DFT results

At the r2SCAN+U level, monoclinic Bi2FeGaO6 in Cm, #8 (remark: has imaginary modes) shows a minimum phonon frequency (negative if imaginary) of -41 1/cm, a highest phonon frequency ω_max of 708 1/cm and a zone-center wavenumber ν_LO of the highest longitudinal mode of 689 1/cm.

According to DFT-r2SCAN, tetragonal CaLa2S2F4 in I4/mmm, #139 (for T = 300 K) has a median phonon MFP for thermal transport of 18 nm, a median group velocity of heat-carrying phonons of 2.9 km/s and a median relaxation time τ of the heat carriers of 6.0 ps.

At the DFT-r2SCAN level, CaIrSn2 in Cmcm shows an rms atomic displacement of calcium per Cartesian direction at 298 K of 0.098 Å, an rms atomic displacement of iridium per Cartesian direction at 298 K of 0.077 Å and an rms atomic displacement of tin per Cartesian direction at 298 K of 0.081 Å.

According to r2SCAN+U and HSE06, triclinic Co2As2O5 in P-1, #2 has a static relative permittivity of 8.0.

At the r2SCAN + SOC level, electrons in Ca2Bi2O5 in P-1 shows a thermoelectric power at 900 K and a carrier density of 1e+18 cm⁻³ of -695 μV/K, a thermoelectric power at 900 K and a carrier density of 1e+19 cm⁻³ of -497 μV/K, a thermoelectric power at 900 K and a carrier density of 1e+20 cm⁻³ of -297 μV/K and a thermoelectric power at 900 K and a carrier density of 1e+21 cm⁻³ of -94 μV/K.

According to HSE06 + SOC, hole transport in calcite-type indium borate in R-3c, #167 has a thermoelectric power at 300 K and a carrier density of 1e+18 cm⁻³ of 724 μV/K, a thermoelectric power at 300 K and a carrier density of 1e+19 cm⁻³ of 526 μV/K, a thermoelectric power at 300 K and a carrier density of 1e+20 cm⁻³ of 330 μV/K and a thermoelectric power at 300 K and a carrier density of 1e+21 cm⁻³ of 151 μV/K.

According to r2SCAN+rVV10, ZnAl2Te4 in I-4 has a specific heat at constant volume at 298 K of 0.259 J g⁻¹ K⁻¹.

At the DFT-r2SCAN level, hexagonal Hf5CuSb3 in P6_3/mcm, #193 shows an rms atomic displacement of hafnium per Cartesian direction at 0 K of 0.031 Å, an rms atomic displacement of copper per Cartesian direction at 0 K of 0.044 Å and an rms atomic displacement of antimony per Cartesian direction at 0 K of 0.033 Å.

At the DFT-r2SCAN level, monoclinic Zn2Si2AsP3 in C2, #5 shows a mean on-site force constant Φ_ii of Zn of 116 N/m, a mean on-site force constant Φ_ii of Si of 238 N/m, a mean on-site force constant Φ_ii of As of 198 N/m and a mean on-site force constant Φ_ii of P of 207 N/m.

According to r2SCAN+rVV10 and r2SCAN, monoclinic Al3AsTe3 in Cm, #8 (remark: signs depend on the cell's orientation) has a piezoelectric charge coefficient d31 of 0.7 pC/N, a piezoelectric charge coefficient d32 of 1.0 pC/N, a piezoelectric charge coefficient d33 of -0.2 pC/N and a piezoelectric charge coefficient d35 of -1.7 pC/N.

At the r2SCAN+rVV10 level, monoclinic benzonitrile (C7H5N) in Pc, #7 (remark: without LO-TO splitting) shows a highest-frequency Γ mode without LO–TO splitting of 3272 1/cm.

At the DFT-r2SCAN level, orthorhombic NiSi2P3 in Imm2, #44 shows an rms vibrational amplitude of P in the a direction at 298 K of 0.077 Å, an rms displacement of P along the b axis at 298 K of 0.076 Å and a √⟨u_c²⟩ of P at 298 K of 0.078 Å.

According to DFT-r2SCAN, orthorhombic SrCaPb in Pnma, #62 (remark: without LO-TO splitting) has a highest-frequency Γ mode without LO–TO splitting of 183 1/cm.

At the DFT-r2SCAN level, monoclinic InAl2Sb3 in Cc, #9 shows a Kurtz–Perry effective second-harmonic generation coefficient d_KP of 91.7 pm/V, a d_max for E(2ω) ∥ E(ω) of 127 pm/V and a Miller's delta of 0.084 pm/V.

According to DFT-r2SCAN, cubic La3Bi5O12 in I-43m, #217 (for T = 300 K) has a wavenumber below which modes carry 50% of the heat in a polycrystal with 100 nm grains of 30 1/cm and a wavenumber below which modes carry 90% of the heat in a polycrystal with 100 nm grains of 144 1/cm.

At the r2SCAN+U and HSE06 level, monoclinic MnFeV4O12 in C2, #5 shows a frequency ω of the strongest infrared-active mode of 666 1/cm, an IR intensity of the most intense mode of 9334 km/mol, a total IR intensity of 19575 km/mol and a highest infrared-active longitudinal optical mode frequency of 1013 1/cm.

According to r2SCAN + SOC, orthorhombic BiInTe in Pnma, #62 (remark: The undoped crystal's own electrons and holes change the coefficient by 10 μV/K or more up to 10¹⁹ per cm³ at 600 K and up to 10²⁰ at 900 K, and the second set's often at heavier doping and lower temperature too. Those values, of which some even have their sign reversed, hang on the gap, and on giving electrons and holes the same relaxation time. r2SCAN usually makes a gap too narrow. HSE06 gives these bands a gap of 0.37 eV) has a thermoelectric power of the undoped crystal at 300 K with density-of-states scattering of -365 μV/K, a thermoelectric power of the undoped crystal at 600 K with density-of-states scattering of -208 μV/K and a thermoelectric power of the undoped crystal at 900 K with density-of-states scattering of -140 μV/K.

At the r2SCAN + SOC level, electron carriers in monoclinic LiH3As2O7 in C2/m, #12 shows a thermoelectric power at 600 K and a carrier density of 1e+18 cm⁻³ of -507 μV/K, a thermoelectric power at 600 K and a carrier density of 1e+19 cm⁻³ of -311 μV/K and a thermoelectric power at 600 K and a carrier density of 1e+20 cm⁻³ of -135 μV/K.

At the DFT-r2SCAN level, orthorhombic CaRhIn in Pnma, #62 shows a plasma frequency of 4.4 eV, a root-mean-square Fermi velocity of 0.55 ×10⁶ m/s, a total DOS at the Fermi level (both spins) of 0.52 per eV per atom, an electron–phonon mass-enhancement parameter λ of 0.32, an electron-phonon coupling parameter for transport of 0.32 and an energy below which phonons contribute 50% of the transport coupling constant λ_tr of 10 meV.

According to DFT-r2SCAN, RhAsTe in P213 has a specific heat at constant volume at 298 K of 0.229 J g⁻¹ K⁻¹.

According to DFT-r2SCAN, monoclinic Tb4N2Se3 in C2/m, #12 (remark: 4f levels left out) has a calculated bandgap of 1.66 eV.

According to r2SCAN + SOC, InGa3N4 in Cm has an intrinsic thermopower at 900 K of -627 μV/K.

According to r2SCAN+U and HSE06, tetragonal Sr3Mn2O6 in I4/mmm, #139 has an electronic contribution to the dielectric constant of 4.39, a vibrational part of the static dielectric constant of 11.6, a refraction index of 2.10, a refractive index anisotropy (Δn) of 0.106, a normal-incidence reflectivity from ε_∞ of 0.125 and a clamped-ion polarisability of 18.8 Å³ per formula unit.

At the r2SCAN+rVV10 level, rhombohedral platinum sesquisulfide (Pt2S3) in R-3m, #166 (for T = 600 K) shows an upper cut-off frequency enclosing 50% of the integrated spectral thermal conductivity κ(ω) of 87 1/cm and an upper cut-off frequency enclosing 90% of the integrated spectral thermal conductivity κ(ω) of 130 1/cm.